{"formula": "HfO₂(001) (monoclinic, clean surface)", "case": "Al atom (in C2H6Al; bonded to 2 C, and to 2 O of the surface) of reacted AlMe3 (split into C2H6Al (on Hf and O) and CH3 (on Hf)), adsorbed at an areal density of 0.95/nm²", "xc": "r2SCAN on r2SCAN+rVV10 geometries", "remark": "the surface is metastable, as it has a lower form; other products may be lower", "Bader charge of Al (ground state) [e]": 2.38, "Bader charge of Al (with the core hole, counting its charge) [e]": 2.59, "adsorbate's gain of Bader electrons with the core hole (which overstates the charge transfer)": 0.32}
{"formula": "bare TiN(100) surface", "case": "MoCl5 adsorbed on a full inhibitor layer of ethanol (bound by EtOH → C2H5O* + ½ H2; 6.7 per nm²), in-plane cell area 1.78 nm²", "xc": "transition-state theory on rev-vdW-DF2//r2SCAN+rVV10", "remark": "not checked against measurements; each molecule is taken to wait as the bound ion; the adsorbed precursor is ionized, so this holds only at about one per cell; with estimated vibrations", "Arrhenius activation energy of molecular desorption (400 °C) [eV]": 1.08, "log10 of the rate constant of molecular desorption in s⁻¹ (250 °C)": 6.4, "log10 of the rate constant of molecular desorption in s⁻¹ (400 °C)": 8.7, "log10 of the rate constant of molecular desorption in s⁻¹ (550 °C)": 10.2}
{"formula": "gas-phase dissociative electron attachment e⁻ + PMe2(NCO) → PMe(NCO)⁻ + CH3", "xc": "B2GP-PLYP-D3(BJ)//ωB97X-D3(BJ)", "remark": "not checked against measurements", "thermochemical threshold energy at 0 K [eV]": 1.79}
{"formula": "formation of [Hf(C₂H₃O₂)(OH)(H₂O)₄]²⁺ from [Hf(OH)₂(H₂O)₆]²⁺ and C₂H₄O₂ with release of 3 H₂O in aqueous solution", "case": "ligand, in any protonation state: acetate", "xc": "r2SCAN-D4/SMD//B3LYP-D4 with no outer waters", "remark": "not checked against measurements, and ωB97M-V/SMD's mean absolute error on binding constants is 8.1 log units", "log10 of the equilibrium constant at 25 °C": 5.6}
{"formula": "reaction Ru(CH3C(CH)CHC(CH2)CH3)(EtCp)* → Ru(EtCp)* + CH3C(CH)CHC(CH2)CH3* on Ru(0001)", "xc": "r2SCAN+rVV10//rev-vdW-DF2", "remark": "the same calculation in rev-vdW-DF2 missed its lab check; the barrier may be far too high, as the path may not begin at the reactant's lowest pose", "activation barrier from the adsorbed reactant [eV]": 0.34}
{"formula": "Ti_Pt in PtSi(011) (Si-terminated, site depth 4.0 Å)", "case": "shortest axis b, longest axis c", "xc": "rev-vdW-DF2", "remark": "this method missed its lab check on pure metals", "substitution energy (Ti taken from solid Ti, Pt returned to solid Pt) [eV]": 0.25}
{"formula": "gas-phase silylation Ir(acac)(CO)2 + SiHCl3 → Ir(SiCl3)(CO)2 + Hacac", "case": "Hacac: acetylacetone (enol), acac: acetylacetonate", "xc": "PW6B95-D3(BJ)//ωB97X-D3(BJ)", "remark": "not checked against measurements", "transition-state enthalpy at 298 K (relative to the separated reactants, singlet path, step 1 of 2) [kJ/mol]": 58.3}
{"formula": "clean (0001) facet of α-phase Al₂O₃", "case": "ordered monolayer of the carboxylic acid C12H24O3 (R-COOH → RCOO* + H*, R = 11-hydroxyundecyl, H* on a surface anion)", "xc": "rev-vdW-DF2", "remark": "this kind of calculation missed its lab check", "packing density with the lowest energy per molecule (out of 2.56, 3.41 and 5.11) [molecules/nm²]": 3.41}
{"formula": "rearranged form of amorphous SiO2 with F", "case": "one impact of a neutral 25 eV Ar atom, incident along the normal, aimed at a point 0.1 Å from the middle of the widest gap between the top atoms, on a line that passes 1.84 Å from F 0.5 Å below the top and 1.56 Å from O 1.2 Å below the top, slab at 0 K", "xc": "r2SCAN molecular dynamics", "remark": "not checked against measurements; the total energy wasn't well conserved; one trajectory, not a mean; a learned potential made the glass", "kinetic energy of the reflected Ar [eV]": 0.55, "share of its energy that the reflected Ar keeps [%]": 2.2}
{"formula": "a-Ta₂O₅", "case": "reaction Ta-O + H2O → Ta-OH + H-O of one molecule with one Ta-O bond, one representative bond, d(Ta–O) = 2.05 Å, forming ∠Ta–O–Ta = 108° and 124°, attacked Ta bound to 6 O, leaving O to 3 Ta", "xc": "r2SCAN+rVV10", "remark": "not checked against measurements; a learned potential made the glass; other bonds change too; the search is unsure in glasses with a metal", "energy of the molecule beside the bond before it reacts (relative to the free gas and the empty glass) [eV]": 0.15}
{"formula": "gaseous Ru(acac)(CO)⁻", "case": "triplet, anion of: (acetylacetonato)(carbonyl)ruthenium", "xc": "ωB97M-V//ωB97X-D3(BJ)", "remark": "the singlet is spin-contaminated, so the true gap may differ much; a ground state's spin is unsure", "electronic energy of the singlet relative to the triplet [eV]": 0.11}
{"formula": "gaseous [ZnH(NH2)]2", "xc": "PBE0-D3(BJ)", "dipole moment [D]": 0.12, "HOMO energy [eV]": -6.85, "calculated HOMO-LUMO gap [eV]": 6.29, "zero-point energy [kJ/mol]": 170.9, "standard entropy at 298 K [J/(mol K)]": 350, "harmonic wavenumber of the strongest infrared band [cm-1]": 1889}
{"formula": "Σ99 (771)[1-10] symmetric tilt grain boundary in fcc Al", "xc": "r²SCAN", "remark": "this method missed its lab check", "grain boundary energy [J/m²]": 0.451, "excess volume per area [Å]": 0.27}
{"formula": "F on O's site in amorphous In-Ga-Zn oxide (In:Ga:Zn = 2:2:1)", "case": "mean over 3 sites with 3 In around the replaced O", "xc": "HSE", "remark": "a learned potential made the glass; not checked against measurements; some sites trap no further electrons; some of its traps are shallow in r2SCAN, and may ionise in a larger cell", "transition level below conduction band (+1/-1) [eV]": -0.61}
{"formula": "Si(111) slab with H atoms on the remaining surface sites", "case": "band of the Si-H stretch of SiH bonded to three Si (one mode per cell) at the reacting site after the step SiH4(g) → SiH3* + H* (at two neighbouring top atoms (bare Si and bare Si)), 1.2 nm² per periodic cell", "xc": "r2SCAN+rVV10", "remark": "not checked against measurements; this method's intensities are noisy on Si and Ge, and weak ones by twofold or more; the product may have lower forms", "infrared intensity (per cell, field normal to the surface) [km/mol]": 10}
{"formula": "gas-phase protolysis Co(acac)2 + HCOOH → Co(HCOO)(acac) + Hacac", "case": "Hacac: acetylacetone (enol), acac: acetylacetonate", "xc": "r2SCAN-D4//ωB97X-D3(BJ)", "remark": "the same calculation in ωB97M-V missed its lab check on activation energies; the saddle lies below the separated products", "activation enthalpy at 298 K (from separated reactants, quartet path) [kJ/mol]": -10.9}